First-principles data

| formula | symmetry | functional | remark | mixing energy relative to CaSe and CaO in the Fm-3m structure [meV per atom] |
|---|---|---|---|---|
| Ca4Se3O | Pm-3m | MACE-MPA-0 (machine-learned potential) | doubtful: the cell and its end members may not have kept one structure | 253.8 |
| Ca2SeO | P4/mmm | LDA | doubtful: the cell and its end members may not have kept one structure | 436.1 |